r2SCAN gives the Y-Ag-Al compound YAg4Al2 (I4/mmm) an electron occupation of the 4d subshell per yttrium atom of 2.2, an EF-referenced center of mass of the occupied Y 4d partial DOS of -2.46 eV, an electron occupation of the 4d subshell per silver atom of 9.8, an EF-referenced center of mass of the occupied Ag 4d partial DOS of -5.50 eV, an electron occupation of the 3p subshell per aluminum atom of 2.7 and an EF-referenced center of mass of the occupied Al 3p partial DOS of -3.50 eV.